Calculated properties

Calculations on an O atom (bonded to 2 In and 2 Zn; 3.72 Å from the defect) at an O vacancy holding one H (charge +1; as H on metal; the missing O was bonded to 5 Zn; nearest metals Zn at 1.9 Å, Zn at 2.0 Å, Zn at 2.1 Å, Zn at 2.4 Å and Zn at 2.5 Å) in amorphous In-Zn oxide (In:Zn = 1:2) with r²SCAN (remark: not checked against measurements; a learned potential made the glass; without the cell's charged background, about 0.2 eV higher per unit of positive charge; with the core hole its sign may differ) yield an initial-state O 1s core-level binding energy shift relative to the O average in the defect-free film of -0.47 eV and a defect-induced initial-state shift in the O 1s binding energy of the same atom of -0.13 eV.

With ωB97M-V/SMD//B3LYP-D4, we obtain for the aqueous cleavage of the Si-N bond of Si(NH2)(OH)2-NH2 (a cluster model of silicon nitride) by HF2⁻ with NH4⁺ (3 further explicit waters, etchant at 1 mol/L, its parts already together, associative path) (remark: this method missed its lab check) a ΔG of the reactant complex vs. separated reactants (25 °C) of 3.4 kJ mol⁻¹, a Gibbs free energy change at 25 °C from the separated reactants to transition state 1 (Si-F bond-forming step) of 24.6 kJ mol⁻¹, a G(adduct intermediate) − G(separated reactants) at 25 °C of -35.6 kJ mol⁻¹, a ΔG of TS2 vs. separated reactants (Si–N cleavage, 25 °C) of -19.8 kJ mol⁻¹ and a G_rel of the product complex (25 °C, reference: infinitely separated reactants) of -39.1 kJ mol⁻¹.

Calculations on the ligand transfer O* + MoF6 → O-MoF5* + F*, which hands F to a top Hf atom (originally bonded to 5 O) on bare a-HfO2 slab (1.19 nm² surface cell) with r²SCAN+rVV10 (remark: one patch of a glass that a learned potential made) yield a d_F-Hf (new bond, product) of 1.91 Å and a d_Mo-O (new bond, product) of 1.76 Å.

Calculations on the etch step *Ga + *OH + HF(g) + HF(g) → *Ga-F + HF(g) + H2O(g) (HF turning OH into H2O, with a second HF as the proton's relay) on hydroxylated β-Ga2O3(010), with 5.8 terminal OH and 5.8 bridging OH per nm² (1.37 nm² cell) with HSE06-D3(BJ)//r²SCAN+rVV10 (remark: not checked against measurements; a higher saddle may lie on the way; the saddle covers only a later part of the step; the saddle covers only part of the step) yield a transition-state energy relative to the adsorbed products of 0.41 eV.

With RPBE at r²SCAN's lattice, we obtain for an interstitial Li atom in GaAs (defect with full tetrahedral symmetry, q = +1) a Li–As separation averaged over 4 neighbours of the defect's lithium atom (64-site supercell, single-k-point sampling) of 2.507 Å.

With rev-vdW-DF2, we obtain for the elementary step Al(C2H5)2(Cp)* -> Al(C2H5)(Cp)* + C2H5* on the Al/Ir-terminated IrAl(110) slab (remark: this method missed its lab check; an adsorbate's ring lies on the surface, and has nearly left its metal) an Ea from the adsorbed reactant of 0.49 eV.

Calculations on layered hexagonal (held flat) Zn0.67Mg0.33O with S on 8.33% of the anion sites (stress-free, one quasi-random Zn32Mg16O44S4 cell) with LDA (remark: not checked against measurements) yield a total energy relative to the wurtzite structure of 98.5 meV per formula unit.

Calculations on Mg on Ge's site in diamond-cubic Ge in Fd-3m (at the measured lattice, charge -1, spin 1/2, about Cs symmetry, nucleus: Ge with 4 Ge at 2.44 to 2.46 Å, 6.32 Å from the atom with the most spin, mean of 2 alike) with PBEsol on HSE06 geometries (remark: not fully relaxed; probably depends on the cell's size; sensitive to the k-mesh) yield a ∫(ρ↑ − ρ↓) dV over the atom's Voronoi cell of 0.018 electrons.